| compound | space group | case | theory | remark | result |
|---|---|---|---|---|---|
| H interstitial at the asymmetric Σ75 (3 4̄ 0)/(2 1̄1 10) grain boundary in fcc Cu (misorientation 52.2°) | - | site ranked 2 of 151 by stability with a machine-learned interatomic potential (1 = most stable), 1.04 solute atoms/nm² | RPBE | not checked against measurements | segregation energy from its most stable site in bulk Cu (negative if bound) -0.20 eV |
| O at the (10-13)[1-210] symmetric tilt grain boundary in hcp Ru | - | one solute atom per 0.67 nm² | RPBE | only its sign in r2SCAN was checked against measurements | Rice-Wang change in the work of separation per solute atom (negative if embrittling) (solute at its most stable site on either fracture surface) -3.43 eV |
| gas-phase dissociative ionization e⁻ + Co(allyl)(CO)3 → Co(allyl)(CO)2⁺ + CO + 2 e⁻ | - | - | PBE0-D3(BJ)//ωB97X-D3(BJ) | not checked against measurements; the double hybrid and the other functionals disagree | thermochemical threshold energy at 0 K 7.83 eV |
| gas-phase dissociative ionization e⁻ + SiH3(dmae) → SiH2(dmae) + H⁺ + 2 e⁻ | - | dmae: 2-dimethylaminoethoxo | ωB97M-V//ωB97X-D3(BJ) | not checked against measurements | thermochemical threshold energy at 0 K 17.32 eV |
| orthorhombic barium nickel silicide BaNi₂Si₂ | Cmcm | at the r2SCAN equilibrium geometry, lattice constants ordered b < a < c | HSE06 | - | mean Fermi velocity 6.29 ×10⁵ m/s |
| cleavage of the PdO–F bond in gas-phase PdOF | - | - | CCSD(T)//ωB97X-D3(BJ) | not checked against measurements | bond dissociation energy at 0 K 3.91 eV |
| gas-phase dissociative ionization e⁻ + ZnEt(OSiH3) → ZnEt + SiH3O⁺ (rearranged) + 2 e⁻ | - | - | CCSD(T)//ωB97X-D3(BJ) | not checked against measurements | thermochemical threshold energy at 0 K 10.98 eV |
| a-HfO₂ with OH coverage of 6.7 nm⁻² | - | surface Hf atom (bonded to 6 O, and to N of the adsorbate; 1.4 Å below the adsorbate-free surface's top heavy atom) beside intact adsorbed Zr(NMe2)4, at a coverage of 0.84/nm² | HSE06 ΔSCF on r²SCAN+rVV10 geometries | its lab check passed, but had no case like this; one small patch, and a learned potential made the glass; at best metastable, as a reacted form is lower; a bond of the surface opens; less sure for a transition metal in a compound | core-level Hf 4f7/2 binding-energy shift (relative to the substrate's own line) 0.63 eV |
| (110) surface of molybdenum with a 2×1 superstructure of oxygen in threefold hollows at half-monolayer coverage | - | As atom (bonded to 3 H, and to Mo of the surface) of intact adsorbed AsH3, at a coverage of 0.89/nm² | r²SCAN ΔSCF on r²SCAN+rVV10 geometries | not checked against measurements; at best metastable, as a reacted form is lower | core-level As 3d5/2 binding-energy shift (relative to As bonded to 3 H in gaseous AsH3, after adding the adsorbate-free surface's work function) -1.23 eV; initial-state part of the As 3d5/2 shift (relative to As bonded to 3 H in gaseous AsH3, after adding the adsorbate-free surface's work function) 1.87 eV; final-state (screening) part of the As 3d5/2 shift (relative to As bonded to 3 H in gaseous AsH3, after adding the adsorbate-free surface's work function) -3.10 eV |
| an interstitial H2 molecule in amorphous Ga-Zn oxide (Ga:Zn = 1:2) | - | mean over sites beside voids | r²SCAN + transition-state theory | a learned potential made the glass; not checked against measurements | log10 of the lowest-barrier hop's rate per second (charge 0, from H2 to one H on metal and a hydroxyl, at 100 °C) 6.0; log10 of the lowest-barrier hop's rate per second (charge 0, from H2 to one H on metal and a hydroxyl, at 250 °C) 7.5; log10 of the lowest-barrier hop's rate per second (charge 0, from H2 to one H on metal and a hydroxyl, at 400 °C) 8.4 |
| amorphous Si3N4 with 4.3 NH2 and 4.3 NH per nm² | - | C6H6 adsorbed, 1.16 nm² cell | optB88-vdW//r²SCAN+rVV10 | not checked against measurements; one patch of a glass that a learned potential made; the slab has a lower form | molecular adsorption energy (negative if bound) -0.60 eV |
| precursor complex in the gas-phase ligand metathesis of Rh(CH₂CHCH₂)(CO)₂ with Si₂H₆ giving RhH(CO)₂ and CH₂CHCH₂SiH₂SiH₃ | - | spin multiplicity 1 | ωB97M-V//ωB97X-D3(BJ) | not checked against measurements | enthalpy at 298 K relative to the separated reactants -58.3 kJ/mol |
| clean tungsten (110) surface | - | trichloro(cyclopentadienyl)hafnium adsorbed on a full inhibitor layer of acetic acid (bound by AcOH → C2H3O2* + ½ H2; 7.4 per nm²), less one molecule per cell,, 1.48 nm² supercell, gas pressure 10 Pa | transition-state theory on rev-vdW-DF2//r²SCAN+rVV10 | not checked against measurements; a better pose may have been missed; with estimated vibrations | log10 of the equilibrium fractional coverage by the intact molecule, ignoring reactions (250 °C) -11.4 |
| cleavage of adsorbed CH₃CCH₃ into adsorbed CH₃CCH₂ and one H adatom on the Si-terminated (021) face of TiSi₂ in the C49 structure (lattice constants ordered a < c < b) | - | - | harmonic transition-state theory on rev-vdW-DF2 | this method missed its lab check on barriers | log10 of the forward rate constant in s⁻¹ (200 °C) 9.1; log10 of the forward rate constant in s⁻¹ (300 °C) 9.8; log10 of the forward rate constant in s⁻¹ (400 °C) 10.3; log10 of the backward rate constant in s⁻¹ (300 °C, per site at unit coverages) 6.3 |
| sinoite (Si₂N₂O) | - | O_{N}-Hᵢ, charge 0, atom: O with 2 Si at 1.63 Å, part of the defect | r²SCAN ΔSCF | such values missed their lab check | core-level O 1s binding-energy shift (relative to the perfect crystal) 0.24 eV; initial-state part of the O 1s shift (relative to the perfect crystal) 0.16 eV; final-state (screening) part of the O 1s shift (relative to the perfect crystal) 0.08 eV |
| LiYCu2P2 | P-3m1 | r2SCAN structure | r2SCAN | - | ballistic conductance per area (across the (0001) plane) 0.0879 ×10¹⁵ S/m²; ballistic conductance per area (across the (10-10) plane) 0.0817 ×10¹⁵ S/m²; ballistic conductance per area (across the (11-20) plane) 0.0811 ×10¹⁵ S/m²; ballistic conductance per area (across the (10-11) plane) 0.0810 ×10¹⁵ S/m² |